B3LYP-D4/C-PCM with 12 explicit outer waters run on [In(NO3)(H2O)5]2+ (solvent: water), octahedral, singlet, ligand bound by 1 O; ligand, in any protonation state: nitrate finished: average In–O(ligand) bond length = 2.214 angstrom, mean In–O(H2O) bond length = 2.203 angstrom, count of donated hydrogen bonds to outer-sphere water = 10, number of hydrogen bonds donated to the solute by outer-shell water molecules = 2
B3LYP-D4/C-PCM with 12 explicit outer waters run on [In(SO3)(H2O)5]⁺ in aqueous solution, pentagonal bipyramidal, singlet, ligand bound by 2 O; ligand, in any protonation state: sulfite finished: average In–O(ligand) bond length = 2.355 angstrom, mean In–O(H2O) bond length = 2.237 angstrom, count of donated hydrogen bonds to outer-sphere water = 8, number of hydrogen bonds donated to the solute by outer-shell water molecules = 5